DFT results

At the DFT-LDA level, a sheet of TaVMo2Se8 shows a total magnetic moment per atom of 0.00 μB per atom.
According to PBE+D3(BJ), Nb2Mo2Se5Te3 [Pm, no. 6] (-1.6% uniaxial strain parallel to [001]) has an atomic volume of 21.8 Å³ per atom.
According to MACE-MPA-0 (machine-learned potential), SrMgVO4 [I4mm, no. 107] (under 10 GPa) has an atomic volume of 11.8 Å³ per atom.
According to DFT-LDA, K2TaNbO6 [Fm-3m, no. 225] has an atomic volume of 12.3 Å³ per atom.
According to DFT (PBEsol), cubic zirconium(IV) oxide (under 6 GPa) has an a-axis lattice constant of 5.029 Å, a crystallographic density D_x of 6.434 g/cm³, a mean nearest-neighbour (NN) spacing of 2.178 Å, a shortest Zr–neighbor distance in the first coordination shell of 2.178 Å, a largest Zr–ligand distance in the first coordination shell of 2.178 Å and a (V − V_0)/V_0 of -2.221 %. In the lab, ZrO2 (cubic, Fm-3m) at ambient pressure shows a density of 5.89 g/cm³ (single crystal). In the lab, ZrO2 (fluorite, Fm-3m) at ambient pressure shows a = 5.07 Å.
At the rev-vdW-DF2 level, MoTiSSe3 [P3m1, no. 156] (under 3 GPa) shows an atomic volume of 18.9 Å³ per atom.
According to revPBE+D3(BJ), NaCl-type aluminium antimonide has a density of states within about 0.2 eV of the Fermi energy of 0.523 states/eV per atom and an average v_F of 9.147 10⁵ m/s.
At the rigid-ion Morse (force field) level, cubic strontium tin oxide (+1% uniaxial strain parallel to [001]) shows a strain energy of 1.000 meV atom⁻¹ and a uniaxial stress (+ tensile, − compressive) of 2.345 GPa.
According to DFT (PBEsol), Mg2CdZn3O6 [Cm, no. 8] (biaxially strained by +1% in the (001) plane, cell otherwise fixed) (remark: doubtful) has a directionally averaged hole effective mass (harmonic mean) of 0.633 m₀.
According to SevenNet-0 (machine-learned potential), ordered Hf0.25Ti0.75N [C2/m, no. 12] (-1.2% (100) biaxial strain) has a strain energy of 3.167 meV atom⁻¹ and an avg. in-plane stress (+ = tension) of -4.158 GPa.
According to DFT (PBEsol), Sc3In2AlN6 [P3m1, no. 156] has an a-axis lattice constant of 3.163 Å, a lattice parameter c of 15.47 Å, a crystallographic density D_x of 5.889 g/cm³, a mean nearest-neighbour (NN) spacing of 2.218 Å, a shortest N–neighbor distance in the first coordination shell of 2.126 Å and a largest N–ligand distance in the first coordination shell of 2.320 Å.
At the DFT (PBEsol) level, Ga5AlP6 [P3m1, no. 156] shows a directionally averaged hole effective mass (harmonic mean) of 0.277 m₀.
According to DFT (PBE), Pb3Zn3SSe5 [P3m1, no. 156] (remark: doubtful: the gap is so narrow that the bands may be inverted) has a m_e* of 0.99 m₀.
According to DFT (PBEsol), CuSb4 [Ccce, no. 68] (remark: doubtful) has a density of states within about 0.2 eV of the Fermi energy of 0.434 states/eV per atom.
According to PET-OMat-S (machine-learned potential), Ba2LaCu3O7 [Pmmm] has an atomic volume of 14.2 Å³ per atom.
At the DFT (PBE) level, Tb3MnBi5 [P63/mcm, no. 193] shows a ΔH_f of -0.46 eV per atom.